wolframite-type TaGaO₄ was studied in SOGGA, where its CBM effective mass equals 0.90 mₑ.
monoclinic V₂GeO₆(100) surface (space group C2/m, monoclinic) (6.9-Å-thick slab) was studied in DFT-HSE06, where its largest local magnetic moment (spin contribution) equals 0.866 μ_B.
A neutral vacancy on the Al sublattice (site 1 of 2) in monoclinic AlB₂N₃ (space group Pm, monoclinic) (48-atom supercell) was studied in MGGAC, where its total spin moment m_s of the cell equals 2.994 μ_B and its largest local magnetic moment (spin contribution) equals 0.615 μ_B.
Within SG4, orthorhombic Y₃Ge₄ (space group Cmcm, orthorhombic) is found to have a volume of 21.4 A^3/atom.
The (0001) surface of Co2Ga2Sn (space group P-3m1) (4.9 Å film) was studied in DFT-HSE06, where its calculated E_g equals 0.00 eV.
Within DFT-HSE06, orthorhombic Mo₄TaTi(010) surface (space group Cmmm, orthorhombic) (4.8-Å-thick slab) is found to have a calculated E_g of 0.00 eV.
Within mTASK, rhombohedral Au₂SbTe(112̄0) surface (space group R3̄m, rhombohedral) (6.1-Å-thick slab) is found to have a vacuum work function of 4.05 eV.
A neutral Gd antisite on the Cu site in tetragonal Cu₂GdO₄ (space group I4₁/a, tetragonal) (28-atom supercell) was studied in DFT-PBEsol, where its DOS near E_F (about ±0.4 eV) equals 0.354 states/eV per atom, its DOS spin polarization near E_F equals 16.43 %, its total spin moment m_s of the cell equals 36.92 μ_B and its largest local magnetic moment (spin contribution) equals 6.877 μ_B.